## Sr adatom on free-standing O-doped 1H-MoSe2 monolayer (one upper-face Se replaced by O)
HSE06+rVV10 on r²SCAN+rVV10 geometries results
remark: the same calculation in r2SCAN+rVV10 missed its lab check
E_b at the lowest-energy site, relative to the free atom (positive = bound): 2.55 eV
relative energy of the permeation transition state (reference: isolated atom): 2.36 eV
most favorable site energy, adatom on the perfect sheet as reference: -1.25 eV
energy at the through-sheet saddle point with respect to an adatom on the defect-free sheet: 3.66 eV

## tetragonal CuAl2 (space group I4/mcm, no. 140), Cl-O complex (off-center substitutional Cl at the Al site, interstitial O), θ phase, 96-atom host supercell
PBEsol on rescaled r²SCAN geometries results
remark: not checked against measurements; the lone Cl has another site of nearly the same energy; may include binding to the vacancy beside Cl
binding energy (most stable structure identified, positive for attraction and negative for repulsion): 0.388 eV